Calculated properties

intermetallic Ag$_{5}$CuSn$_{2}$ in Pmm2, Vac$_{\mathrm{Ag}}^{0}$ (site 1 of 3), 32-atom supercell
functional: GGA-PBEsol
average outward relaxation of the first-neighbor shell around the defect: -0.039 angstrom
max. displacement of host atoms: 0.112 angstrom

Al$_{13}$In$_{2}$GeP$_{12}$As$_{4}$ in P1
functional: GGA-PBE
a-axis length: 7.957 angstrom
cell length b: 7.986 angstrom
lattice parameter c: 11.89 angstrom